La6Ni2Ge [Immm] / DFT (r2SCAN) / shortest Ni–Ni bond length 2.65 Å / NN La–Ni separation 2.84 Å / NN La–Ge separation 3.08 Å
Hf2TaCo [P4/mmm, No. 123] / DFT (r2SCAN) / NN Hf–Co separation 2.74 Å / NN Hf–Ta separation 3.02 Å
Fe4As5O13 [P-1, No. 2] / r2SCAN+U / NN As–O separation 1.75 Å / NN Fe–O separation 1.93 Å
Cs2FeGaS4 [C2, No. 5] / r2SCAN+rVV10 / NN Fe–S separation 2.28 Å / NN Ga–S separation 2.28 Å / NN Cs–S separation 3.61 Å
RaCuCmS3 [Cmcm, No. 63] / r2SCAN+rVV10 / NN Cu–S separation 2.34 Å / shortest Cm–S bond length 2.73 Å / NN Ra–S separation 3.22 Å
Zr3TiAl8 [R3m] / DFT (r2SCAN) / shortest Al–Al bond length 2.61 Å / NN Zr–Al separation 3.05 Å / NN Ti–Al separation 3.07 Å
Hf2V3Ga [R-3m] / DFT (r2SCAN) / shortest V–V bond length 2.59 Å / NN V–Ga separation 2.63 Å / NN Hf–Ga separation 3.04 Å
BiIn2MoO8 [Cmmm, No. 65] / DFT (r2SCAN) / NN Mo–O separation 1.93 Å / NN Bi–O separation 2.12 Å / NN In–O separation 2.13 Å